DFT results

crystal	symmetry	case	theory	remark	result
monoclinic HfO2	P21/c	Ti on Hf's site next to interstitial O, charge -2, on the O site with 3 Hf at 2.04 to 2.14 Å	r²SCAN	such values missed their lab check, which had only other elements; the frozen core may make Hf's shifts 10 to 20% too large	ΔE_B(Hf 4f) w.r.t. perfect bulk (initial-state approx., 1 atom, 1.5 Å from defect center) -0.34 eV; ΔE_B(Hf 4f) w.r.t. perfect bulk (initial-state approx., 1 atom, 2.3 Å from defect center) -0.52 eV; ΔE_B(Hf 4f) w.r.t. perfect bulk (initial-state approx., 1 atom, 2.4 Å from defect center) -0.23 eV; ΔE_B(Hf 4f) w.r.t. perfect bulk (initial-state approx., 1 atom, 4.5 Å from defect center) -0.37 eV
HZO (HfZrO4)	Pc, no. 7	Y_{Hf}–V_{O} pair, polar orthorhombic phase, Hf and Zr in alternate (001) planes, charge +1, on the O site with 2 Hf at 2.04 to 2.13 Å and 1 Zr at 2.17 Å	r²SCAN	such values missed their lab check, which had only other elements	ΔE_B(Hf 4f) w.r.t. perfect bulk (initial-state approx., 1 atom, 3.1 Å from defect center) 0.09 eV; ΔE_B(Zr 3d) w.r.t. perfect bulk (initial-state approx., 1 atom, 3.1 Å from defect center) 0.17 eV; ΔE_B(Zr 3d) w.r.t. perfect bulk (initial-state approx., 1 atom, 3.9 Å from defect center) 0.31 eV; ΔE_B(Zr 3d) w.r.t. perfect bulk (initial-state approx., 1 atom, 5.4 Å from defect center) 0.41 eV